Simulation summary

## amorphous In-Zn-O with In:Zn = 1:2, O atom (bonded to 1 In and 3 Zn; 2.65 Å from the defect) at an O vacancy holding one H (charge -1; as H on metal; the missing O was bonded to 5 Zn; nearest metals Zn at 1.8 Å, Zn at 1.9 Å, Zn at 2.1 Å, Zn at 2.2 Å and Zn at 2.3 Å)
HSE06 on r²SCAN geometries results
remark: such values missed their lab check; a learned potential made the glass; it may ionize in a larger cell; metals trap two of the electrons, and in HSE06 such forms are almost never as stable as charge +1
nuclear quadrupole coupling constant C_Q of ¹⁷O: 2.00 MHz

## RhSi in Pnma, free-standing 0.61 nm diameter [100] nanowire, 12 atoms per repeat, as Rh6Si6, 300 K, current along the wire
PBEsol + non-self-consistent spin-orbit coupling on rescaled r²SCAN geometries results
remark: not checked against measurements; functionals differ widely on its moments
ballistic conductance at E − EF = -0.2 eV: 2.23 G₀
ballistic conductance at E − EF = -0.1 eV: 1.34 G₀
ballistic conductance at E − EF = +0.1 eV: 2.01 G₀
ballistic conductance at E − EF = +0.2 eV: 2.06 G₀

## the gas-phase dissociative ionization e⁻ + FeCpEt(CO)2 → FeCp(CO)2 + C2H5⁺ + 2 e⁻
B2GP-PLYP-D3(BJ)//ωB97X-D3(BJ) results
remark: not checked against measurements; spin-contaminated
thermodynamic threshold energy at 0 K: 10.11 eV

## the aqueous cleavage of the Si-Si bond of SiH2(SiH3)-SiH3 (a cluster model of silicon) by HF2⁻, 6 further explicit waters, etchant at 1 mol/L, associative path
ωB97M-V/SMD//B3LYP-D4 results
remark: this method missed its lab check
relative electronic energy of the pre-reactive complex (separated reactants set to zero): -10.4 kJ/mol
electronic energy of the first transition state (Si-F bond formation) relative to the separated reactants: 30.4 kJ/mol
Eel(INT1, adduct) − Eel(separated reactants): 23.3 kJ/mol
electronic energy of IM2 (bond cleaved, new group attached to the centre) with respect to the isolated reactants: 59.0 kJ/mol
electronic energy of the third intermediate relative to the separated reactants, with the bond broken and a new group on the center: 48.3 kJ/mol
fourth transition-state electronic energy relative to separated reactants (2×H transfer): 57.4 kJ/mol

## N2H4 adsorbed on Ru(0001) precovered with 1.3 chd per nm², 1.59 nm² cell, chd: 1,3-cyclohexadiene
optB88-vdW//rev-vdW-DF2 results
remark: the same calculation in rev-vdW-DF2 missed its lab check on clean surfaces; the search may have missed a lower arrangement of the layer; the clean surface's cell may differ in width
ΔΔE_ads vs. clean surface (positive = weaker binding): 0.35 eV

## Si substituting for Hf near the interface of orthorhombic-phase Hf0.5Zr0.5O2(100) on amorphous SiO2, 0.1 Å into the amorphous SiO2 from interface 1, at a site bonded to 6 O
r2SCAN results
remark: one site in one model; a metastable level in HSE06; includes a wider rearrangement of the stack; not converged with the cell's size; the same calculation in HSE06 missed its lab check
trap level Et(-1/-2) referenced to EV of orthorhombic Hf0.5Zr0.5O2: 3.76 eV

## amorphous In-Ga-Zn oxide (In:Ga:Zn = 5:1:3), random atom, defect-free
HSE06 ΔSCF on r²SCAN geometries results
remark: not checked against measurements; a learned potential made the glass
O 1s core-level binding energy shift relative to the O average in the defect-free film, averaged over the 8 sites bonded to 3 In and 1 Zn: -0.11 eV
mean shift in O 1s core-electron binding energy (ΔCEBE) across the 3 sites whose first coordination shell is 1 In, 1 Ga and 2 Zn, measured from the O average in the defect-free film: 0.23 eV
O 1s core-level binding energy shift relative to the O average in the defect-free film, averaged over the 3 sites bonded to 1 In and 3 Zn: -0.06 eV
avg. ΔBE(Zn 2p) (12 sites, vs. mean Zn BE of the defect-free film): -0.06 eV
shift in Zn 2p core-electron binding energy (ΔCEBE) from the Zn average of the film without defects, minimum of 12 sites: -0.42 eV

## reaction Ir(MeCp)(chd)(g) + 6 HCOOH(g) → Ir(s) + C6H6(g) + 12 CO(g) + 21/2 H2(g), chd: 1,3-cyclohexadiene
ωB97M(2) with measured sublimation enthalpies results
remark: the same calculation in ωB97M-V missed its lab check
ΔHr at 298 K: 9.36 eV

## In-Ga-Zn oxide (amorphous, 1:1:4 metal atomic ratio), O atom (of those within 4 Å) whose 1s level changes most at an O vacancy (charge +2)
HSE06 on r²SCAN geometries results
remark: such values missed their lab check; a learned potential made the glass; some sites include a lasting rearrangement of the glass
mean abs(C_Q) of ¹⁷O over 24 sites: 3.21 MHz
lowest absolute value of C_Q(¹⁷O) across 24 sites: 1.02 MHz
maximum absolute nuclear quadrupole coupling constant C_Q of oxygen-17 among 24 sites: 5.96 MHz
1σ width of the distribution of oxygen-17 quadrupolar coupling (C_Q) magnitudes over 24 sites: 1.52 MHz
mean magnitude of the ¹⁷O quadrupolar coupling constant C_Q over the 4 sites coordinated by 1 Ga and 3 Zn: 2.79 MHz
average of abs(C_Q) for oxygen-17 over the 5 sites where it is bound to 1 In, 1 Ga and 1 Zn: 5.06 MHz

## tetragonal Hf0.5Zr0.5O2 in P42/nmc with Sr at 3.12% of the cation sites, compensating O vacancies at 1.56% and non-compensating O vacancies at 1.56% of the O sites, stress-free, one quasi-random Zr16Hf15SrO62 cell
HSE06 results
remark: not checked against measurements; the tetragonal cell is distorted, and is tetragonal only on average
theoretical VBM–CBM gap (counting any defect levels): 2.29 eV

## the gas-phase protolysis Ni(dmap)2 + CH3OH → Ni(CH3O)(dmap) + Hdmap, Hdmap: 1-dimethylamino-2-propanol, dmap: 1-dimethylamino-2-propoxide
ωB97X-D3(BJ) (ωB97X-V for some structures) results
remark: spin-contaminated
activation entropy ΔS‡ at 298 K and 1 bar for the singlet pathway from isolated reactants: -167.4 J/(mol K)
zero-point energy correction to the activation enthalpy from separated reactants (singlet pathway): -8.9 kJ/mol

## Al substituting for Mo at the (103)[010] symmetric tilt grain boundary in C11b MoSi2, substituting on the most compressed Mo site, one solute atom per 0.99 nm²
r2SCAN results
remark: not checked against measurements
impurity segregation energy with respect to a substitutional lattice site in bulk MoSi2 (negative if bound): 0.60 eV

## nickel disilicide (NiSi2) in Fm-3m, No. 225, fluorite-type structure, in tension along [111], other stresses relaxed
r2SCAN results
true stress σ at a tensile strain of 1%: 2.45 GPa
true stress σ at a tensile strain of 2.5%: 5.53 GPa
true stress σ at a tensile strain of 5%: 9.37 GPa
true stress σ at a tensile strain of 7.5%: 12.3 GPa
true stress σ at a tensile strain of 10%: 15.5 GPa
true stress σ at a tensile strain of 12.5%: 18.3 GPa

## product complex of the gas-phase protolysis Ta((CH3)3CN)(N(CH3)2)3 + CH3CH(CH3)OH → Ta(CH3CH(CH3)O)((CH3)3CN)(N(CH3)2)2 + HN(CH3)2, singlet
PW6B95-D3(BJ)//ωB97X-D3(BJ) results
remark: not checked against measurements
ΔH(298 K) relative to separated reactants: -115.6 kJ/mol

## a free-standing (-201) film of 6 cation layers cut from θ (C2/m) Al2O3, indexed on a 11.8 × 2.9 × 5.6 Å cell, 2×1 cell, with 4 H2O taken up on each face per 41 Å² cell
one-shot HSE06 on r²SCAN+rVV10 orbitals and geometries results
remark: this method missed its lab check; some molecules are loosely bound and turn easily; sensitive to the arrangement of H; the k-mesh can miss a band edge
ionisation energy from the bulk band edge (mean of both faces): 7.80 eV

## reactant complex of the gas-phase oxidative addition Ru(cymene) + Si2H6 → Ru(cymene)(SiH3)2, triplet; cymene: p-cymene
PW6B95-D3(BJ)//ωB97X-D3(BJ) (ωB97X-V for some structures) results
remark: not checked against measurements
ΔH(298 K) relative to separated reactants: -18.2 kJ/mol

## O vacancy near the SiO2 interface on the polar faces of 4H-SiC (model 3), 4.4 Å into the amorphous SiO2 from interface 2, the C face, (000-1), of 4H-SiC against SiO2, at a site bonded to 2 Si
TASK results
remark: one site in one model; one charge is only metastable; the same calculation in HSE06 missed its lab check
trap energy ET − EV for the +2/0 transition, with EV of 4H-SiC: -0.92 eV
trap energy ET − EV for the +1/0 transition, with EV of 4H-SiC: -1.89 eV

## an extra Rh atom in amorphous SiOₓ with x = 1.75, mean over cells' lowest sites
PBEsol on r²SCAN geometries results
remark: not checked against measurements; the glass is a bond-switching model; charge or spin leaves the guest in some cells; an electronic state is unsure; inside a band
ε(+3/+1) − Ev: -1.18 eV

## baddeleyite (zirconia), C atom occupying an O lattice site, on the O site with 4 Zr neighbours at a mean 2.21 Å, net spin 0 μB at charge 0 and 1 μB at charge -1, in a metastable form at charge 0
r2SCAN results
remark: one charge is never the lowest (negative U)
configuration coordinate displacement ΔQ for the 0/-1 transition: 5.80 amu^½ Å
maximum atomic displacement between charge states 0 and -1: 0.88 Å

## Si-Si bond rupture of Si(OH)2-Si under attack by HF (with H3O⁺) in aqueous solution, on an edge of a ten-atom cage of silicon with H caps, as on a (100) face (cluster model), 3 further explicit waters, etchant at 1 mol/L, its parts already together, associative path
ωB97M-V/SMD//B3LYP-D4 results
remark: this method missed its lab check; a lower path may exist
gas-phase electronic component of the free-energy barrier at 25 °C: 41.3 kJ/mol
solvation contribution to the Gibbs free energy of activation (implicit solvent, 25 °C): -29.0 kJ/mol
vibrational zero-point term in the activation Gibbs energy at T = 25 °C: 12.0 kJ/mol
thermal enthalpy contribution to the Gibbs free energy of activation at 25 °C: -0.5 kJ/mol
entropy correction (-TΔS) to the Gibbs activation energy at 25 °C: 56.7 kJ/mol

## a-InGaZnO4 (low density, 4.75 g/cc), O atom (neighbours In at 2.00 Å (which has 4 O), In at 2.02 Å (4 O); 1.95 Å from the defect) with the most spin in its sphere at an O vacancy holding one H (charge 0; as H on metal; the missing O was bonded to 3 In; nearest metals In at 2.2 Å, In at 2.3 Å, In at 2.4 Å, Zn at 3.2 Å and In at 3.7 Å)
HSE06 on r²SCAN geometries results
remark: not checked against measurements; a learned potential made the glass; it may ionize in a larger cell; this form is never the stable one in HSE06
oxygen-17 isotropic hyperfine coupling (HFC): -35.0 MHz
oxygen-17 principal hyperfine parameter A of smallest magnitude: 1.0 MHz
principal value of A(¹⁷O) with the second-largest magnitude: 2.0 MHz
largest-magnitude principal value of the ¹⁷O hyperfine tensor: -107 MHz

## reaction Al(N(CH3)2)2(Cp)* → Al(N(CH3)2)(Cp)* + N(CH3)2* on Al/Cu-terminated θ-CuAl2(101)
r²SCAN+rVV10//rev-vdW-DF2 results
remark: the same calculation in rev-vdW-DF2 missed its lab check
transition-state energy referenced to the vapor-phase reactant: -2.20 eV

## Si2N2O on (001)-oriented Si, Si atom (bonded to 2 O at 1.59 to 1.60 Å and 2 N at 1.65 to 1.83 Å; 2.8 Å from the defect's centre; 3.9 Å into the amorphous Si2N2O from the interface) at an O vacancy (charge +2; 2.8 Å into the amorphous Si2N2O from the interface) in a stack
HSE06 results
remark: one small model of the interface
IAO atomic charge of silicon in the electronic ground state: 1.67 e

## (2×1)-reconstructed Ge(100) surface with each dimer atom capped by a single H, etch step (*Ge)2GeI2 + HI(g) → (*Ge)GeI3 + *GeH (HI breaking the Ge-Ge back bond; once the site has reacted with 1 HI), 1.28 nm² cell
HSE06-D3(BJ)//r²SCAN+rVV10 results
remark: r2SCAN+rVV10 missed its lab check on barriers; a lower path may exist
activation barrier relative to the adsorbed reactants: 1.31 eV
E(TS) − E(separated reactants): 0.94 eV
Ea,rev: 1.39 eV
overall reaction barrier, taken as the greatest climb from any state to one after it: 1.31 eV